DFT results

Q: What does DFT-HSE06 give for hexagonal Fe₃TlTe₃ (space group P6₃/m) (+1% uniaxial strain along [0001])?
A: The net magnetization is 1.10 μB per atom.

Task: estimate the DFT-r2SCAN result for rhombohedral Mn₂CoMoO₆ (space group R3).
Answer: net magnetization 1.30 μB per atom

Q: What does DFT-r2SCAN give for monoclinic Na₅FeGe₂O₈ (space group C2)?
A: The net magnetization is 0.31 μB per atom.

Task: estimate the PW91 result for a two-dimensional crystal of Cr₃Se₄ (-1% uniaxial strain along a shortest lattice vector).
Answer: net magnetization 1.43 μB per atom

Task: estimate the DFT-r2SCAN result for Li3Mn5Tl4O12 (space group C2/m).
Answer: net magnetization 0.20 μB per atom

Task: estimate the WC result for rhombohedral sodium ferrite (space group R-3m) (spins alternating (10-11) planes).
Answer: net magnetization 0.00 μB per atom

Q: What does DFT-PBE give for CaFeCoBi2 (space group I-4m2)?
A: The net magnetization is 0.89 μB per atom.

Q: What does DFT (LDA) give for hexagonal Mn₃Ni₃AsP₂ (space group P-6)?
A: The net magnetization is 0.73 μB per atom.

Q: What does DFT-r2SCAN give for La2CoNi7Zn2 (space group P-6m2) (+1% biaxial strain in the (0001) plane)?
A: The net magnetization is 0.19 μB per atom.

Task: estimate the BLYP result for Co2InCu (space group Cm) (on the lattice of Co2AgCu).
Answer: net magnetization 0.57 μB per atom

Q: What does DFT-PBEsol give for FeCoNi2 (space group Fm-3m)?
A: The net magnetization is 1.41 μB per atom.

Task: estimate the DFT-PBE result for Mo3MnN4 (space group P2/m).
Answer: net magnetization 0.16 μB per atom